Simulation summary

| Compound | Symmetry | Case | Method | Remark | Result |
|---|---|---|---|---|---|
| LaRhF$_6$ | R$\bar{3}$, #148 | - | PBEsol+DMFT | - | largest persistent d-electron local moment in the paramagnet 0.000 μB; maximum equal-time d-shell moment 0.782 μB |
| K2NiF4-type Sr$_2$MnO$_4$ | - | ε$_{biax}$ = -1.2% in the (100) plane | PBEsol+DMFT | not the ground state | largest persistent d-electron local moment in the paramagnet 2.929 μB; maximum equal-time d-shell moment 3.135 μB |
| TaRh$_3$ | P6$_3$/mmc, #194 | - | PBEsol+DMFT | - | largest persistent d-electron local moment in the paramagnet 0.082 μB; maximum equal-time d-shell moment 1.262 μB; mass enhancement m*/m 1.127 |
| Mn$_2$AuC | C2/m, #12 | - | PBEsol+DMFT | - | largest persistent d-electron local moment in the paramagnet 2.458 μB; maximum equal-time d-shell moment 2.924 μB |
| ScPdBi | F$\bar{4}$3m, #216 | at the lattice parameters of LaPdBi | PBEsol+DMFT | - | largest persistent d-electron local moment in the paramagnet 0.000 μB; maximum equal-time d-shell moment 0.682 μB; mass enhancement m*/m 1.001 |
| Y$_2$RuNi | P4/mmm, #123 | - | PBEsol+DMFT | - | largest persistent d-electron local moment in the paramagnet 0.061 μB; maximum equal-time d-shell moment 1.447 μB; mass enhancement m*/m 1.181 |
| Mg$_2$YRu$_2$ | I4/mmm, #139 | - | PBEsol+DMFT | - | largest persistent d-electron local moment in the paramagnet 0.423 μB; maximum equal-time d-shell moment 1.486 μB; mass enhancement m*/m 1.494 |
| La$_2$Rh$_2$Ag | P2/m, #10 | ε$_{biax}$ = -2.4% in the (001) plane | PBEsol+DMFT | - | largest persistent d-electron local moment in the paramagnet 0.034 μB; maximum equal-time d-shell moment 1.180 μB; mass enhancement m*/m 1.052 |
| Nb$_2$WB$_6$ | R$\bar{3}$m, #166 | - | PBEsol+DMFT | - | largest persistent d-electron local moment in the paramagnet 0.070 μB; maximum equal-time d-shell moment 1.678 μB; mass enhancement m*/m 1.040 |
| Zr$_3$CuPd$_2$Al$_3$ | P$\bar{6}$2m, #189 | - | PBEsol+DMFT | - | largest persistent d-electron local moment in the paramagnet 0.021 μB; maximum equal-time d-shell moment 0.828 μB; mass enhancement m*/m 1.006 |
| La2CoSn | R3m | -1.6% biaxial strain in the (11-20) plane | PBEsol+DMFT | - | largest persistent d-electron local moment in the paramagnet 0.282 μB; maximum equal-time d-shell moment 1.512 μB; mass enhancement m*/m 1.228 |
| ilmenite TiNiO$_3$ | R$\bar{3}$, #148 | - | PBEsol+DMFT | not the ground state | largest persistent d-electron local moment in the paramagnet 1.845 μB; maximum equal-time d-shell moment 1.892 μB |
| BaVN$_2$ | P4/nmm, #129 | - | PBEsol+DMFT | - | largest persistent d-electron local moment in the paramagnet 0.654 μB; maximum equal-time d-shell moment 1.696 μB; mass enhancement m*/m 1.941 |
| half-Heusler TiIrSb | F-43m | +1.2% uniaxial strain along [110] | PBEsol+DMFT | - | largest persistent d-electron local moment in the paramagnet 0.000 μB; maximum equal-time d-shell moment 1.566 μB |
| CrCo$_2$ | Fmmm, #69 | - | PBEsol+DMFT | - | largest persistent d-electron local moment in the paramagnet 0.309 μB; maximum equal-time d-shell moment 2.012 μB; mass enhancement m*/m 1.567 |
| Hf$_3$NbPd$_8$ | Immm, #71 | - | PBEsol+DMFT | - | largest persistent d-electron local moment in the paramagnet 0.124 μB; maximum equal-time d-shell moment 1.709 μB; mass enhancement m*/m 1.027 |